Computed values

PBE gives a neutral missing Nb atom (6-fold site) in TaNbN2 (P31m) (36-atom supercell) a mean outward relaxation of the nearest neighbours around the defect of 0.062 Å and a largest displacement of a host atom of 0.109 Å.
PBEsol gives neutral antisite W on the Mo sublattice in WMoSi4 (Cmmm) (36-atom supercell) a mean outward relaxation of the nearest neighbours around the defect of 0.003 Å and a largest displacement of a host atom of 0.004 Å.
PBE gives neutral antisite Ge on the Si sublattice (site 4 of 4) in GeSi2 (P-1) (24-atom supercell) a mean outward relaxation of the nearest neighbours around the defect of 0.037 Å and a largest displacement of a host atom of 0.043 Å.
LDA predicts that a neutral missing Ta atom in TaWCo3Cu (R3m) (24-atom supercell) has a mean outward relaxation of the nearest neighbours around the defect of -0.024 Å and a largest displacement of a host atom of 0.315 Å.
PBEsol predicts that a neutral missing C atom in Ti3C2Si (P6_3/mmc) (48-atom supercell) has a mean outward relaxation of the nearest neighbours around the defect of 0.058 Å and a largest displacement of a host atom of 0.068 Å.
PBE+D3(BJ) gives neutral antisite Pt on the Se sublattice (site 2 of 4) in Pt5S2Se8 (P-3m1) (45-atom supercell) a mean outward relaxation of the nearest neighbours around the defect of -0.048 Å and a largest displacement of a host atom of 0.156 Å.
PBEsol gives a neutral Ga-on-In antisite in InGaS3 (R32) (30-atom cell) a mean outward relaxation of the nearest neighbours around the defect of -0.098 Å and a largest displacement of a host atom of 0.119 Å.
PBEsol gives a neutral Nb-on-V antisite (site 2 of 2) in NbWV2O8 (Cmm2) (24-atom cell) a mean outward relaxation of the nearest neighbours around the defect of 0.073 Å and a largest displacement of a host atom of 0.132 Å.
r2SCAN gives neutral antisite Al on the Mg sublattice in MgAl2S4 (Fd-3m) (28-atom supercell) a mean outward relaxation of the nearest neighbours around the defect of -0.112 Å and a largest displacement of a host atom of 0.116 Å.
LDA gives a neutral Ga-on-In antisite in InGaAl2N4 (P-42m) (32-atom cell) a mean outward relaxation of the nearest neighbours around the defect of -0.142 Å and a largest displacement of a host atom of 0.142 Å.
PBE predicts that a neutral missing Ga atom in AgGa2 (P4/mmm) (24-atom supercell) has a mean outward relaxation of the nearest neighbours around the defect of -0.120 Å and a largest displacement of a host atom of 0.585 Å.
PBE gives a neutral missing Zn atom (site 2 of 4) in CdZn2S3 (P3m1) (36-atom supercell) a mean outward relaxation of the nearest neighbours around the defect of 0.027 Å and a largest displacement of a host atom of 0.089 Å.
PBEsol gives a neutral missing Cd atom in CdAs2 (I4_122) (24-atom supercell) a mean outward relaxation of the nearest neighbours around the defect of -0.059 Å and a largest displacement of a host atom of 0.074 Å.
PBEsol predicts that a neutral missing In atom (site 2 of 2) in defect chalcopyrite ZnIn2Te4 (35-atom supercell) has a mean outward relaxation of the nearest neighbours around the defect of -0.659 Å and a largest displacement of a host atom of 1.015 Å.
r2SCAN predicts that a neutral missing Se atom (site 2 of 2) in Zn3S2Se (P3m1) (36-atom supercell) has a mean outward relaxation of the nearest neighbours around the defect of -0.408 Å and a largest displacement of a host atom of 0.456 Å.
PBE gives a neutral Al-on-Sc antisite in ScAlN2 (C2/m) (under +1% of biaxial strain in the (11-20) plane ({110} on the underlying cubic axes), 36-atom cell) a mean outward relaxation of the nearest neighbours around the defect of -0.085 Å and a largest displacement of a host atom of 0.090 Å.